Calculated properties

r2SCAN+rVV10 run on tin dioxide (110) (rutile type)/scandium trialuminide (111) interface finished: equilibrium interfacial distance d0 = 1.04 Å
r2SCAN+rVV10 run on Sn(100) on MgF2(101) (rutile structure) finished: equilibrium interfacial distance d0 = 2.87 Å
r2SCAN+rVV10 run on germanium dioxide (110) (rutile structure)/Pt3Sn (111) interface finished: equilibrium interfacial distance d0 = 2.02 Å
r2SCAN+rVV10 run on yttrium disilicate (111) (thortveitite type)/thallium (0001) interface finished: equilibrium interfacial distance d0 = 2.49 Å